Calculations on trigonal ScAlGaN3 (P3m1) with PET-OMAD-S (machine-learned potential) yield an elastic constant C44 of 120.9 GPa, a Poisson's ratio (Hill average) of 0.240, a longitudinal speed of sound in a polycrystal of 8.850 km/s, a transverse speed of sound in a polycrystal of 5.173 km/s and an elastic Debye temperature of 802.7 K. Calculations on Au (Fm-3m) (at 4 GPa) with PBE+D3 yield a density of states within about 0.2 eV of the Fermi level of 0.279 states/eV per atom, a mean Fermi velocity of 13.54 10⁵ m/s, a Drude plasma energy (mean over directions) of 9.046 eV and a resistivity times mean free path, ρλ (mean over directions) of 8.275 10⁻¹⁶ Ω m². In the lab, Au (Fm-3m) at ambient pressure shows a plasma energy of 9.02 eV (Drude fit to measurements, epsilon infinity taken as 1). Calculations on cubic MgAgAs (F-43m) with PBEsol yield a highest zone-centre vibration of the computed cell of 221.2 cm⁻¹ and a Poisson's ratio (Hill average) of 0.420. Calculations on tetragonal MgHgS2 (P-4m2) (biaxially strained by +1% in the (001) plane) with PBEsol yield a strain normal to the (001) plane of -1.611 %. Calculations on rhombohedral KAsS2 (R-3m) with PBE (remark: without LO-TO splitting) yield a top optical phonon of 271 cm⁻¹. Calculations on tetragonal NiCuSn (I4mm) (at the lattice parameters of NiCuAl) with PBE yield a density of states within about 0.2 eV of the Fermi level of 0.328 states/eV per atom and a mean Fermi velocity of 7.081 10⁵ m/s. Calculations on trigonal YAlN2 (P3m1) with PBE yield a lowest optical phonon at the zone centre (negative if imaginary) of 169.3 cm⁻¹. With PBEsol, we obtain for trigonal AuCuIn2 (P-3m1) a lowest optical phonon at the zone centre (negative if imaginary) of 95.83 cm⁻¹, a resistivity from phonons at 300 K (in the basal plane) of 7.279 μΩ cm, a resistivity from phonons at 300 K (along c) of 10.01 μΩ cm, an electron-phonon coupling constant λ of 0.497 and an electrons' mean free path at 300 K of 11.55 nm. Calculations on D022 niobium trialuminide (I4/mmm) with LDA yield a density of states within about 0.2 eV of the Fermi level of 0.161 states/eV per atom and a mean Fermi velocity of 2.964 10⁵ m/s. Calculations on tetragonal HfZrAlN3 (I4mm) with PBEsol (remark: without LO-TO splitting) yield a top optical phonon of 650 cm⁻¹. Calculations on tetragonal Al2GaP2As (I-4m2) with PET-MAD-S 1.6 (machine-learned potential) yield an elastic constant C44 of 59.16 GPa, a Poisson's ratio (Hill average) of 0.246, a Vickers hardness (empirical estimate) of 6.867 GPa, a longitudinal speed of sound in a polycrystal of 6.297 km/s, a transverse speed of sound in a polycrystal of 3.656 km/s and an elastic Debye temperature of 436.5 K. With LDA, we obtain for antifluorite lithium oxide (at 4 gigapascals) a computed smallest direct gap of 6.237 eV.